Calculated properties

formula & system & theory & remark & bond dissociation energy (BDE) at 0 K [eV] \\
\hline
separation of gas-phase Mg(OAc) into neutral Mg and OAc fragments & - & PBE0-D3(BJ)//ωB97X-D3(BJ) & not checked against measurements & 3.52 \\
I atom loss from gaseous GeFI$_{3}$ to form GeFI$_{2}$ & - & r²SCAN-D4//ωB97X-D3(BJ) & not checked against measurements & 2.32 \\
F atom loss from gaseous ZrOF$_{2}$ to form ZrOF & - & r²SCAN-D4//ωB97X-D3(BJ) & not checked against measurements & 6.45 \\
gas-phase dissociation Hf(OEt)2 → Hf(OEt) + OEt & - & PBE0-D3(BJ)//ωB97X-D3(BJ) & not checked against measurements; a structure keeps a stray imaginary mode & 4.96 \\
I atom loss from gaseous SiCl$_{2}$I$_{2}$ to form SiCl$_{2}$I & - & r²SCAN-D4//ωB97X-D3(BJ) & not checked against measurements & 2.85 \\
Cl atom loss from gaseous ZrH$_{2}$Cl to form ZrH$_{2}$ & - & CCSD(T)//ωB97X-D3(BJ) & not checked against measurements; a structure keeps a stray imaginary mode & 5.40 \\
gas-phase dissociation SiHMe2 → SiHMe + CH3 & - & r²SCAN-D4//ωB97X-D3(BJ) & not checked against measurements & 2.87 \\
O atom loss from gaseous WO(NH$_{2}$) to form W(NH$_{2}$) & - & CCSD(T)//ωB97X-D3(BJ) & not checked against measurements; a ground state's spin is unsure & 7.36 \\
H atom loss from gaseous GeH$_{2}$I to form GeHI & - & r²SCAN-D4//ωB97X-D3(BJ) & not checked against measurements & 2.06 \\
gas-phase dissociation RuCpCl(CO) → RuCp(CO) + Cl & - & ωB97M-V//ωB97X-D3(BJ) & not checked against measurements & 4.05 \\
NO$_{2}$ + OH dissociation channel of the isolated HNO$_{3}$ molecule & parent molecule: nitric acid & r²SCAN-D4//ωB97X-D3(BJ) & not checked against measurements & 2.02 \\
Br atom loss from gaseous AsClBr to form AsCl & - & CCSD(T)//ωB97X-D3(BJ) & not checked against measurements & 2.51 \\
gas-phase dissociation IrCp(C4H6) → Ir(C4H6) + Cp & ligand: butadiene & B2GP-PLYP-D3(BJ)//ωB97X-D3(BJ) & not checked against measurements & 5.73 \\
Cl atom loss from gaseous IrO$_{2}$Cl to form IrO$_{2}$ & - & CCSD(T)//ωB97X-D3(BJ) & not checked against measurements; some of this molecule's thresholds have a large triples correction & 3.43 \\
gas-phase dissociation Te(NHMe)2 → Te(NHMe) + NHMe & - & r²SCAN-D4//ωB97X-D3(BJ) & not checked against measurements & 1.79 \\
gas-phase dissociation TaCl(NMe2) → Ta(NMe2) + Cl & - & r²SCAN-D4//ωB97X-D3(BJ) & not checked against measurements; a ground state's spin is unsure & 5.18 \\
gas-phase dissociation Ru(cod)(CO) → Ru(CO) + cod & cod: 1,5-cyclooctadiene & B2GP-PLYP-D3(BJ)//ωB97X-D3(BJ) & not checked against measurements & 3.18 \\
the gas-phase dissociation VOCl2 → VOCl + Cl & - & CCSD(T)//ωB97X-D3(BJ) & not checked against measurements; some of this molecule's thresholds have a large triples correction & 4.25 \\
the gas-phase dissociation CoCp(CO) → Co(CO) + Cp & - & r²SCAN-D4//ωB97X-D3(BJ) & not checked against measurements & 3.87 \\
gas-phase dissociation GeCl2(NMe2)2 → GeCl2(NMe2) + NMe2 & - & PBE0-D3(BJ)//ωB97X-D3(BJ) & not checked against measurements & 2.81 \\
gas-phase dissociation GaMe3(AsH3) → GaMe3 + AsH3 & - & r²SCAN-D4//ωB97X-D3(BJ) & not checked against measurements & 0.25 \\
O atom loss from gaseous ReO$_{2}$Br to form ReOBr & - & CCSD(T)//ωB97X-D3(BJ) & not checked against measurements; some of this molecule's thresholds have a large triples correction & 6.86 \\
gas-phase dissociation NbO(OMe)2 → NbO(OMe) + OCH3 & - & CCSD(T)//ωB97X-D3(BJ) & not checked against measurements; some of this molecule's thresholds have a large triples correction & 5.03 \\
gas-phase dissociation AlMe3(OMe2) → AlMe3 + Me2O & - & B2GP-PLYP-D3(BJ)//ωB97X-D3(BJ) & not checked against measurements & 0.84 \\